Calculated properties

Calculations on CsYTe3O8 in R-3 with r²SCAN yield an electron mass (in the ab plane) of 3.1 m_e and an electron mass (along c) of 6.2 m_e.

With r2SCAN+rVV10, we obtain for GeSb2Te4 (GST124) in R3m an electron mass (in the ab plane) of 0.23 m_e and an electron mass (along c) of 0.89 m_e.

Calculations on HPSr in P21/m with r²SCAN yield an electron mass (at 6° from the normal to the ab plane) of 0.28 m_e, an electron mass (along b) of 0.52 m_e and an electron mass (at 6° from a) of 0.71 m_e.

With r²SCAN, we obtain for As2CsGa2O7Rb in Imm2 an electron mass (along a) of 0.74 m_e, an electron mass (along b) of 1.1 m_e and an electron mass (along c) of 4.0 m_e.

Calculations on O6Sr3Tl2 in Pbam with r²SCAN yield an electron mass (along b) of 0.31 m_e, an electron mass (along c) of 0.38 m_e and an electron mass (along a) of 0.46 m_e.

Calculations on F4K2O2Ru in C2/m with r²SCAN yield an electron mass (along b) of 7.6 m_e, an electron mass (at 15° from c) of 17 m_e and an electron mass (at 15° from the normal to the bc plane) of 20 m_e.

Calculations on As2Cd2Sr in P-3m1 with r2SCAN+rVV10 yield an electron mass (in the ab plane) of 0.071 m_e and an electron mass (along c) of 0.19 m_e.

With r²SCAN, we obtain for Rb2Pu(BO3)2 in R-3m an electron mass (in the ab plane) of 4.7 m_e and an electron mass (along c) of 35 m_e.

With r²SCAN, we obtain for O6RbRhTe in P312 an electron mass (in the ab plane) of 20 m_e and an electron mass (along c) of 23 m_e.

Calculations on AtCl5Zr2 in Amm2 with r2SCAN+rVV10 yield an electron mass (along c) of 1.4 m_e, an electron mass (along b) of 2.2 m_e and an electron mass (along a) of 4.0 m_e.

Calculations on CsNiCl3-type cesium cadmium bromide with r2SCAN+rVV10 yield an electron mass (in the ab plane) of 0.32 m_e and an electron mass (along c) of 0.43 m_e.

Calculations on GaO3Sc in Pnma with r²SCAN yield an electron mass (along c) of 1.7 m_e, an electron mass (along a) of 2.0 m_e and an electron mass (along b) of 2.6 m_e.

Calculations on CsLiBaP2O7 in P21/c with r²SCAN yield an electron mass (along b) of 0.49 m_e, an electron mass (at 6° from [10−1]) of 0.52 m_e and an electron mass (at 22° from the normal to the bc plane) of 0.55 m_e.

Calculations on SiH3F in P21/c with r2SCAN+rVV10 yield an electron mass (at 6° from c) of 0.55 m_e, an electron mass (at 6° from the normal to the bc plane) of 0.88 m_e and an electron mass (along b) of 1.4 m_e.

With r2SCAN+rVV10, we obtain for Na2InAlTe4 in I-4 an electron mass (in the ab plane) of 0.29 m_e and an electron mass (along c) of 0.35 m_e.

With r2SCAN+rVV10, we obtain for AgNpSe3Tl in Cmcm an electron mass (along a) of 2.9 m_e, an electron mass (along b) of 5.3 m_e and an electron mass (along c) of 8.7 m_e.

Calculations on LiAgUCl6 in P-31c with r2SCAN+U yield an electron mass (in the ab plane) of 22 m_e and an electron mass (along c) of 22 m_e.

Calculations on Ca2N3Nb in C2/c with r²SCAN yield an electron mass (at 3° from c) of 0.20 m_e, an electron mass (at 3° from the normal to the bc plane) of 1.4 m_e and an electron mass (along b) of 2.3 m_e.

With r²SCAN, we obtain for Ho3Na3S8Te in R-3m an electron mass (in the ab plane) of 0.39 m_e and an electron mass (along c) of 0.98 m_e.

Calculations on Cl6In2SnTl2 in C2/m with r2SCAN+rVV10 yield an electron mass (at 17° from a) of 0.38 m_e, an electron mass (along b) of 0.50 m_e and an electron mass (at 17° from the normal to the ab plane) of 0.55 m_e.

With r2SCAN+U+rVV10, we obtain for Br5K2MnNa in Cmc21 an electron mass (along a) of 1.8 m_e, an electron mass (along c) of 1.9 m_e and an electron mass (along b) of 5.3 m_e.

Calculations on GdLaO8V2 in I-4m2 with r²SCAN yield an electron mass (in the ab plane) of 1.4 m_e and an electron mass (along c) of 1.0 m_e.

With r2SCAN+rVV10, we obtain for CsCuO2Rb2 in Pnnm an electron mass (along b) of 0.42 m_e, an electron mass (along a) of 0.65 m_e and an electron mass (along c) of 0.72 m_e.

With r2SCAN+rVV10, we obtain for Ag2Ca2S6U in C2/m an electron mass (at 4° from c) of 17 m_e.

Calculations on O6Sr2VZr in P21/c with r2SCAN+U yield an electron mass (along b) of 0.64 m_e, an electron mass (along a) of 0.73 m_e and an electron mass (normal to the ab plane) of 44 m_e.

With r2SCAN+U, we obtain for F7O5V4 in P1 an electron mass (at 14° from [111]) of 0.98 m_e and an electron mass (at 28° from [10−1]) of 1.3 m_e.

Calculations on Ba2GeTe5 in Cm with r2SCAN+rVV10 yield an electron mass (along b) of 0.26 m_e, an electron mass (at 3° from the normal to the ab plane) of 0.27 m_e and an electron mass (at 3° from a) of 0.81 m_e.

Calculations on Al2AmCl8 in P2/c with r2SCAN+rVV10 yield an electron mass (along c) of 0.43 m_e, an electron mass (along b) of 0.53 m_e and an electron mass (normal to the bc plane) of 1.1 m_e.

Calculations on C5H6N10O in P-1 with r2SCAN+rVV10 yield an electron mass (at 2° from b) of 5.3 m_e and an electron mass (at 19° from [10−1]) of 31 m_e.

With r2SCAN+rVV10, we obtain for C12H14Cl2I4N2Pb in P21/c an electron mass (along b) of 0.35 m_e and an electron mass (along c) of 0.36 m_e.

Calculations on At2ClLi3 in Imm2 with r2SCAN+rVV10 yield an electron mass (along c) of 0.31 m_e, an electron mass (along b) of 0.33 m_e and an electron mass (along a) of 0.35 m_e.

Calculations on Br7Mn2Na2 in C2/m with r2SCAN+U+rVV10 yield an electron mass (at 9° from [10−1]) of 0.58 m_e, an electron mass (along b) of 1.3 m_e and an electron mass (at 2° from [101]) of 3.0 m_e.